Simulation summary

r²SCAN gives the (100) surface of Sc2Mn2CSi2 in I4/mmm (9.4 Å film) a net moment of 0.49 μB per atom.

HSE predicts that the (100) surface of MoPt4 in I4/m (9.3 Å film) (remark: doubtful: it includes the strain energy of another functional's geometry) has a surface energy of 2.69 J/m².

vdW-DF predicts that the Ca-Pt-Ga compound Ca3Pt4Ga4 in I-42m, #121 has a density of states within about 0.4 eV of the Fermi level of 0.330 states/eV per atom.

r²SCAN gives the platinum zinc lead antimonide Pt6Zn2PbSb3 in Pm, #6 a density of 13.27 g/cm³, a mean distance to the nearest neighbour of 2.658 Å, a lattice constant a of 6.941 Å, a lattice constant b of 5.516 Å, a lattice constant c of 6.967 Å and a β of the conventional cell of 118.5 °.